Simulation summary

HISS run on hydrogen interstitial (H_i) in amorphous In-Sc oxide with In:Sc = 5:1 (remark: a learned potential made the glass; not checked against measurements; in r2SCAN it would probably ionise first at some sites) finished: lowest single-hop barrier, standard deviation over sites (q = -1, H moves among the metals) = 0.36 eV